Calculations on epsilon-titanium(II) hydride (under +1.12% shear between [001] and [110]) with PBEsol (remark: without LO-TO splitting) yield a top zone-centre optical mode of 1371 1/cm.